First-principles data

[r2SCAN] NaLiCa2In2F12 (space group P3): energy of mixing from NaCaInF6 and LiCaInF6 in the P3 structure = 2.665 meV/atom